Computed values

isolated slab with 6 metal-atom layers built from bulk P42/nmc HfO2 in the (101) orientation, indexed on a 3.6 × 3.6 × 5.2 Å cell, bare, doped with 1 Y for Hf and 1 interstitial H per 45 Å² cell, dopants in the outermost cation layer | LDA on r2SCAN+rVV10 geometries (remark: the same calculation in r2SCAN+rVV10 missed its lab check; the doped film is only metastable; the doped film is only metastable with the dopants in the middle) | energy change on moving Y from the middle of the film to this layer (negative if favorable): -2.275 eV per Y
freestanding Hf0.5Zr0.5O2 membrane with (100) faces and 6 cation layers, derived from the polar oIII polymorph (Pca2_1), polar axis c, Hf and Zr in alternate planes, 1×2 cell, bare, doped with 2 Y for Hf and 1 O vacancy per 51 Å² cell, dopants in the second cation layer at the face with the lower vacuum level before doping | r2SCAN on r2SCAN+rVV10 geometries (remark: the same calculation in r2SCAN+rVV10 missed its lab check; the doped film is only metastable; the doped film is only metastable with the dopants in the middle) | energy change on moving Y from the middle of the film to this layer (negative if favorable): -0.041 eV per Y